First-principles data

We ran DFT-HSE06 on the complex formed by a Ga monovacancy and a substitutional In impurity at the Ga site in beta-Ga2O3 (charge -2, spin 1/2, on the Ga site with 4 O at a mean 1.84 Å and the Ga site with 6 O at a mean 2.00 Å, about Cs symmetry, nucleus: Ga with 6 O at 1.93 to 2.06 Å, part of the defect, 3.59 Å from the atom with the most spin) (remark: the isotropic part lacks core polarization) and found that its A_iso(⁶⁹Ga) is -1.28 MHz and its ⁶⁹Ga anisotropic hyperfine parameter b (A∥ = a + 2b) is 0.41 MHz.
We ran DD-PBE0 on HSE06 geometries on the complex formed by a substitutional P impurity at the N site and a substitutional As impurity at the N site in wurtzite GaN (charge +1, spin 1/2, about C1 symmetry, nucleus: Ga with 3 N at 1.92 Å and 1 As at 2.35 Å, 2.35 Å from the atom with the most spin) (remark: the isotropic part lacks core polarization) and found that its A_iso(⁶⁹Ga) is 70.7 MHz and its ⁶⁹Ga anisotropic hyperfine parameter b (A∥ = a + 2b) is 27.4 MHz.